Calculated properties

r2SCAN predicts that Pd9SnSb2 (palladium tin antimonide) (P4/mmm) has a CIELAB lightness L* of 85, an a* of 1, a colour coordinate b* of 3 and a C*ab of 3.
r2SCAN predicts that Ti3Ta2Mo3 (Immm) has a CIELAB lightness L* of 80, an a* of 0.00, a colour coordinate b* of 3 and a C*ab of 3.
r2SCAN gives PtAgB (R-3m) a CIELAB lightness L* of 80, an a* of -2, a colour coordinate b* of -3 and a C*ab of 3.
r2SCAN gives intermetallic Mg4TiZn5 (P4/mmm) a CIELAB lightness L* of 89, an a* of -3, a colour coordinate b* of 4 and a C*ab of 5.